Calculated properties

A Fe(Ru) center in Y5Ru2O12 [C2/m] (substitution level 1/4) was studied in HISS, where its calculated largest E_g near the Fermi energy equals 2.257 eV, its calculated HOMO-LUMO gap equals 2.257 eV, its total magnetic moment per cell equals 12 μ_B and its largest on-site spin moment equals 3.463 μ_B.
Within SG4, WIr5Al4 [P4/mmm] is found to have a DOS within ~0.2 eV of E_F of 0.245 states/eV per atom.
Within PBEsol, a P(S) center in Cd4MnS4Se [I-4] (25% P doping) is found to have a total magnetic moment per cell of 4 μ_B and a largest on-site spin moment of 3.477 μ_B.
NiBi4 [P4/nbm] was studied in HSE06, where its calculated bandgap energy equals 0.0 eV.
Ta2Se3(1 1 0) [P21/m] (film thickness 5.9 Å) was studied in r2SCAN, where its calculated bandgap energy equals 0.2 eV.
LuO2(0 1 0) [C2/m] (film thickness 3.6 Å) was studied in r²SCAN+SOC, where its calculated E_g (direct) equals 3.237 eV.
Within r2SCAN, Ni substituting for Rh in LiScRhSb [F-43m] (1 in 8) is found to have a ΔE_sub of 1.9 eV.
CuAsSe2 [Pna21] was studied in LDA (remark: doubtful: the gap is so narrow that the bands may be inverted), where its effective mass of electrons equals 0.65 mₑ.
BaAg2Ge2 [I4/mmm] was studied in PET-OMat-S (machine-learned potential), where its formation energy per atom equals -0.3 eV atom⁻¹.
An Ag(Pd) center (14-fold site) in Pd3Si [I-4] (8.33% Ag doping) was studied in PBEsol, where its DOS within ~0.4 eV of E_F equals 0.408 states/eV per atom.
A Ta(Sc) center (next to 7 Ga) in Sc4PdGa3 [Pmm2] (substitution level 1/16) was studied in r²SCAN+SOC (remark: doubtful: it includes the strain energy of another functional's geometry), where its ΔE_sub equals 1.4 eV.
TaFeIr6 [Pmma] was studied in PET-OMat-S (machine-learned potential) (remark: not the ground state), where its cell volume per atom equals 15 Å^3/atom.
Sc2In3(1 1 0) [P4/m] (film thickness 10.0 Å) was studied in HSE06, where its DOS within ~0.2 eV of E_F equals 0.529 states/eV per atom.
Within PBEsol, Zr4Mn(1 1 0) [I4/m] (film thickness 11.0 Å) is found to have a WF of 3.7 eV.
Within optB88-vdW, LaZr2NiN4 [Cmcm] is found to have a DOS within ~0.4 eV of E_F of 0.390 states/eV per atom.
TiRu5Si4(1 0 1) [P4/mmm] (film thickness 5.8 Å) was studied in r2SCAN, where its average nearest-neighbor distance equals 2.385 Å, its vertical distance between the film's topmost and bottommost nuclei equals 4.965 Å and its shortest nearest-neighbor distance equals 2.347 Å.
Within r²SCAN+D3(BJ), Se substituting for Cl (site 1 of 3) in Ru2Cl5Br [Amm2] (1 in 20) is found to have a cell parameter a of 5.661 Å, a unit-cell parameter b of 10.55 Å, a cell parameter along the c axis of 6.211 Å, an avg. dopant–NN distance (2 neighbors) of 2.333 Å and a volumetric strain based on volume per atom of -0.051 %.
Within r²SCAN+SOC, a Vac(Si)^{0} center (site 3 of 6) in Sn2Si6C7Ge [Cm] (32-atom cell, chemical potentials of the pure elements) (remark: doubtful: it includes the strain energy of another functional's geometry) is found to have an E_form of 4.4 eV.
An Ag(Mg)^{0} center in MgAgZn2 [I-4m2] (32-atom cell, chemical potentials of the pure elements) was studied in PBEsol, where its E_form equals 0.2 eV.
Within r²SCAN+D3(BJ)+SOC, a sheet of GeSeTe [C2/m] (2 layers) is found to have a WF of 4.7 eV.
Within MACE-MPA-0 (machine-learned potential), a Ge(Si) center (4-fold site) in La2Pt4AlSi3 [C222] (substitution level 1/9) is found to have a ΔE_sub of 0.3 eV.
Ti3VC2N2(0 1 0) [Cm] (film thickness 7.4 Å) was studied in r2SCAN, where its DOS within ~0.2 eV of E_F equals 0.439 states/eV per atom.
Within HSE06, SrLaSi3 [Cmcm] is found to have a DOS within ~0.4 eV of E_F of 0.443 states/eV per atom.
Within AM05, a Mg(Sn)^{0} center in Mg2Au4CuSn [R-3m] (32-atom cell, chemical potentials of the pure elements) (remark: doubtful: it includes the strain energy of another functional's geometry) is found to have an E_form of -0.8 eV.